{"formula": "Pr2W3O12", "sg": "C2/c", "xc": "Meep, on r²SCAN with the gap of HSE06", "wire-grid polarizer extinction ratio at 193 nm [dB]": 21.3, "pass-axis transmittance of the wire grid at 193 nm [%]": 24}